Computed values

We ran r²SCAN+DMFT at 600 K, paramagnetic on La2IrO6 (#14) (double counting: following, kelvin: 600) and found that its paramagnet's largest lasting local moment along one axis by DMFT is 1.90 μB.

We ran PBEsol+DMFT at 600 K, paramagnetic on Fe3O4 (Imma) and found that its paramagnet's largest lasting local moment along one axis by DMFT is 4.80 μB.

When Cs2MnF5 (#123) (u: 7.5, double counting: following, bands: r2scan, kelvin: 600) is calculated with r²SCAN+DMFT at 600 K with U = 7.5 eV, paramagnetic, the paramagnet's largest lasting local moment along one axis by DMFT is 3.92 μB and the largest instantaneous local moment along one axis by DMFT is 3.96 μB.

We ran r²SCAN+DMFT at 600 K, paramagnetic on perovskite SmVO3 (double counting: following, kelvin: 600) (remark: 4f moments left out) and found that its paramagnet's largest lasting local moment along one axis by DMFT is 1.91 μB and its largest instantaneous local moment along one axis by DMFT is 2.12 μB.

When MgV2O5 (#63) is calculated with r²SCAN+DMFT at 600 K, paramagnetic, the paramagnet's largest lasting local moment along one axis by DMFT is 1.01 μB.

When CaVTeO6 (#163) (u: 8.8, double counting: following, bands: r2scan, kelvin: 600) is calculated with r²SCAN+DMFT at 600 K with U = 8.8 eV, paramagnetic, the paramagnet's largest lasting local moment along one axis by DMFT is 0.97 μB and the largest instantaneous local moment along one axis by DMFT is 1.49 μB.

When Gd3CuO6 (#2) (double counting: following, bands: r2scan, kelvin: 600) is calculated with r²SCAN+DMFT at 600 K with no U on the anions, paramagnetic, the paramagnet's largest lasting local moment along one axis by DMFT is 0.00 μB and the largest instantaneous local moment along one axis by DMFT is 0.74 μB.

We ran r²SCAN+DMFT at 600 K with a fixed double counting, paramagnetic on Sr6Rh5O15 (#155) (double counting: fixed, bands: r2scan, kelvin: 600) and found that its paramagnet's largest lasting local moment along one axis by DMFT is 0.77 μB and its largest instantaneous local moment along one axis by DMFT is 1.42 μB.